Zn₂HgSeTe₂ (No. 44), +1% uniaxial strain parallel to [010] | PBEsol (remark: without LO-TO splitting) | highest optical phonon frequency at Γ 192 1/cm